Computed values

- NbScGe (001) surface [I4/mmm, #139], 14.8 Å thick film: r2SCAN mean density of states in a window of roughly ±0.2 eV centred on E_F 0.792 states/eV per atom
- Sn4CdSe5, slab cut parallel to the (001) plane, approx. thickness: 15 Å, orientation: {100} (parent cubic basis), substitution: Te for outermost Se: HSE06 mean density of states in a window of roughly ±0.2 eV centred on E_F 0.238 states/eV per atom
- NiSr2Ge (11-20) surface [R3m, #160], 10.5 Å thick film: r2SCAN mean density of states in a window of roughly ±0.2 eV centred on E_F 0.848 states/eV per atom
- half-Heusler PtErSb: PBEsol mean density of states in a window of roughly ±0.2 eV centred on E_F 2.680 states/eV per atom, Fermi velocity averaged over the Fermi surface 0.689 10⁵ m/s, spin polarization around the Fermi energy -91.14 %, maximum local spin moment 2.665 Bohr magnetons
- Al5CuRh4 (101) surface [P4/mmm, #123], 11.6 Å thick film: PBEsol mean density of states in a window of roughly ±0.2 eV centred on E_F 0.422 states/eV per atom
- TaHfSi, slab cut parallel to the (001) plane, slab thickness of about 7 Å, indexed in the ordered cell, Hf atoms nearest the surface replaced with Zr: WC mean density of states in a window of roughly ±0.2 eV centred on E_F 0.702 states/eV per atom
- Ag2Pt (100) surface [P2/m, #10], 6.9 Å thick film: r2SCAN mean density of states in a window of roughly ±0.2 eV centred on E_F 0.408 states/eV per atom
- CoRu4Mo (11-20) surface [P-6m2, #187], 8.1 Å thick film: HSE06 mean density of states in a window of roughly ±0.2 eV centred on E_F 0.664 states/eV per atom, spin polarization around the Fermi energy -0.53 %, maximum local spin moment 2.235 Bohr magnetons
- AlY3 (311) surface [Pm-3m, #221], 8.5 Å thick film: r²SCAN+SOC mean density of states in a window of roughly ±0.2 eV centred on E_F 1.256 states/eV per atom
- RhTa (001) surface [P4/nmm, #129], 17.9 Å thick film: r2SCAN mean density of states in a window of roughly ±0.2 eV centred on E_F 0.894 states/eV per atom
- MoSi2-type AlAu2 (100) surface, 11.7 Å thick film: PBEsol mean density of states in a window of roughly ±0.2 eV centred on E_F 0.270 states/eV per atom
- MnP-type iridium monosilicide (010) surface, 9.7 Å thick film: LDA mean density of states in a window of roughly ±0.2 eV centred on E_F 0.525 states/eV per atom
- Ru2WSi, slab cut parallel to the (110) plane, slab thickness of about 8 Å, indexed in the ordered cell, Ru atoms nearest the surface replaced with Ni: rev-vdW-DF2 (remark: doubtful) mean density of states in a window of roughly ±0.2 eV centred on E_F 0.604 states/eV per atom
- GaInAu3Sb, slab cut parallel to the (100) plane, thickness ≈ 8 Å, indices referred to the ordered cell: PBEsol mean density of states in a window of roughly ±0.2 eV centred on E_F 0.455 states/eV per atom
- Ga2PdPtLa (100) surface [P4/nmm, #129], 8.6 Å thick film: PBEsol mean density of states in a window of roughly ±0.2 eV centred on E_F 0.659 states/eV per atom
- Nb3Ta5 (110) surface [P4/mmm, #123], 9.3 Å thick film: r2SCAN (remark: doubtful) mean density of states in a window of roughly ±0.2 eV centred on E_F 1.177 states/eV per atom